DFT results

When the gas-phase reaction AlMe2Cl + HF → AlMeFCl + CH4 is calculated with PBE0-D3(BJ) (remark: not checked against measurements; the reactants first form a complex; the barrier from the reactants' complex may be much higher), the ΔH^‡ at 298 K for one step, referenced to isolated reactants is -27.0 kJ mol⁻¹ and the ΔS‡ (298 K, 1 bar), one step, relative to separated reactants is -143 J/(mol K).
When gaseous [(LiF)2]⁺ (doublet, cation of: lithium fluoride dimer) is calculated with ωB97X-D3(BJ), the energy of zero-point vibrations is 0.144 eV.